Computed values

Fe<sub>2</sub>SnBr<sub>6</sub>Cl<sub>2</sub> (space group P-3)
functional: r2SCAN+U+rVV10
magnetic moment per atom: 0.0 μB/atom

Cs(NH<sub>3</sub>)<sub>2</sub>Te (space group C2/c)
functional: r2SCAN+rVV10
per-atom electron population of the occupied Te(5s) states: 1.9
centre of gravity of the occupied Te 5s states with respect to the Fermi energy: -10.90 eV
per-atom electron population of the occupied Te(5p) states: 4.7
centre of gravity of the occupied Te 5p states with respect to the Fermi energy: -2.28 eV